{"compound": "Ba3Al2N4", "space_group": "Pnna", "measured": "density = 5.457 g/cm³ (orthorhombic, single crystal, calculated from lattice parameters)", "method": "r2SCAN", "mass density [g/cm^3]": 5.44, "energy relative to competing phases [meV per atom]": -54, "cohesive energy E_c [eV atom⁻¹]": 4.73}
{"compound": "LiCdVO4 (lithium cadmium vanadate)", "space_group": "Pc", "method": "r2SCAN", "mass density [g/cm^3]": 3.90, "energy relative to competing phases [meV per atom]": 74, "cohesive energy E_c [eV atom⁻¹]": 4.84}
{"compound": "Sr2OBr2", "space_group": "Ibam", "method": "r2SCAN+rVV10", "mass density [g/cm^3]": 4.33, "energy relative to competing phases [meV per atom]": 17, "cohesive energy E_c [eV atom⁻¹]": 4.64}
{"compound": "Lu3Ag2AuO6", "space_group": "C2/m", "method": "r2SCAN", "mass density [g/cm^3]": 9.17, "cohesive energy E_c [eV atom⁻¹]": 5.73}
{"compound": "KSc2AsS2", "space_group": "P-3m1", "method": "r2SCAN", "mass density [g/cm^3]": 3.32, "energy relative to competing phases [meV per atom]": 8}
{"compound": "Li5MgSe", "space_group": "P4/mmm", "method": "r2SCAN", "mass density [g/cm^3]": 1.66, "energy relative to competing phases [meV per atom]": 84, "cohesive energy E_c [eV atom⁻¹]": 2.28, "density of states at the Fermi level [per eV per atom]": 0.30}
{"compound": "Li2ZnGa", "space_group": "F-43m", "method": "r2SCAN", "mass density [g/cm^3]": 4.35, "cohesive energy E_c [eV atom⁻¹]": 2.20, "density of states at the Fermi level [per eV per atom]": 0.22}
{"compound": "rhombohedral cesium germanium trichloride", "space_group": "R3m", "measured": "CsGeCl3 (hexagonal): density = 3.15 g/cm³ (298 K)", "method": "r2SCAN+rVV10", "mass density [g/cm^3]": 3.37, "energy relative to competing phases [meV per atom]": -16, "cohesive energy E_c [eV atom⁻¹]": 3.35}
{"compound": "Zr4CuP", "space_group": "I422", "method": "r2SCAN", "mass density [g/cm^3]": 6.76, "cohesive energy E_c [eV atom⁻¹]": 5.68, "density of states at the Fermi level [per eV per atom]": 0.901}
{"compound": "RbLi2AcF6", "space_group": "P4/mmm", "method": "PBEsol", "mass density [g/cm^3]": 5.99}
{"compound": "LuAuO2", "space_group": "R-3m", "method": "r2SCAN", "mass density [g/cm^3]": 10.74, "energy relative to competing phases [meV per atom]": 58, "cohesive energy E_c [eV atom⁻¹]": 5.78}
{"compound": "alpha-lanthanum metaborate", "measured": "density = 4.219 g/cm³ (single crystal, calculated from X-ray cell)", "method": "r2SCAN", "mass density [g/cm^3]": 4.20, "energy relative to competing phases [meV per atom]": 2, "cohesive energy E_c [eV atom⁻¹]": 6.93}